SrMg2Rh (Cmcm) by r²SCAN => real part of the relative permittivity at 633 nm -8.7, imaginary permittivity ε″ at 633 nm 15
Cs2Si(OH)6 (R-3) by r²SCAN => volume per atom 13 Å³/atom
Co5Ga3 (Cmmm) by r²SCAN => N_3d(EF) of Co in states/(eV·Co atom) 0.28, N_4s(EF) of Ga in states/(eV·Ga atom) 0.027, N_4p(EF) of Ga in states/(eV·Ga atom) 0.16
K3CeY3Se8 (R-3m) by r2SCAN+rVV10 => volume per atom 30 Å³/atom